Formula & System & Theory & Remark & Oxygen 1s core-level binding energy minus its mean value in the film without defects [eV] \\
\hline
low-density a-InGaZnO₄ (ρ = 5.24 g/cm³) & O atom (neighbours Ga at 1.88 Å (which has 4 O), In at 2.10 Å (6 O), Zn at 2.22 Å (5 O), In at 2.36 Å (5 O); 2.82 Å from the defect) at an O vacancy (charge +2; the missing O was bonded to 1 In, 1 Ga and 2 Zn; nearest metals In at 2.3 Å, Zn at 2.4 Å, Zn at 2.5 Å, Ga at 2.8 Å and Zn at 3.4 Å) & HSE06 ΔSCF on r2SCAN geometries & not checked against measurements; a learned potential made the glass; without the cell's charged background, about 0.2 eV higher per unit of positive charge & 0.36 \\